{"formula": "hydroxylated α-Al2O3(1-102) (4.1 terminal OH/nm², 4.1 bridging OH/nm²)", "case": "surface Al atom (bonded to 5 O, and to O of the adsorbate; 1.7 Å below the adsorbate-free surface's top heavy atom) beside intact adsorbed MeOH, adsorbed at a surface density of 0.82 × 10¹⁴ per cm²", "xc": "PBEsol ΔSCF on r2SCAN+rVV10 geometries", "remark": "its calibration, in a metal, may not carry over", "EB(Al 2p3/2) (adsorbate-free surface E_vac = 0, calibrated to one experimental line) [eV]": 78.92}